Task: estimate the HSE06 result for H interstitial near the GeO2–Ge(110) interface (distance to interface 2 = 5.6 Å, in a-GeO2, CN(O) = 1 at q = +1, CN(O) = 1 at q = -1) (remark: one site in one model; its rebonding leaves an atom further out short of a bond; the H stays a proton, with its electrons on the stack's own atoms; this method missed its lab check).
Answer: Fermi-contact term A_iso for Ge-73, atom of highest spin density, q = 0 -205.2 MHz

Q: What does HSE06 give for a Ge vacancy near the SiO2/relaxed Si0.25Ge0.75(001) interface (3.3 Å into Si0.25Ge0.75 from interface 2, local environment 3 Ge + 1 Si) (remark: one site in one model; this method missed its lab check)?
A: The Fermi-contact term A_iso for Ge-73, atom of highest spin density, q = -3 is -306.1 MHz.

Task: estimate the HSE06 result for a Ga dangling bond (backed by three N) with Ge in place of the Ga near the interface of Si3N4 on the polar faces of GaN (0.6 Å into the GaN from interface 1, the Ga face, (0001), of GaN against Si3N4) (remark: one site in one model; this method missed its lab check).
Answer: Fermi-contact term A_iso for Ge-73, atom of highest spin density, q = +1 -368.0 MHz

Task: estimate the HSE06 result for interstitial H near the interface of pseudomorphic Ge on Si(001) (7.3 Å into the Ge from interface 1, bonded to 2 Ge at charge +1, bonded to 1 Ge at charge -1) (remark: one site in one model; a charge may be bound only by the small cell; this method missed its lab check).
Answer: Fermi-contact term A_iso for Ge-73, atom of highest spin density, q = 0 -33.8 MHz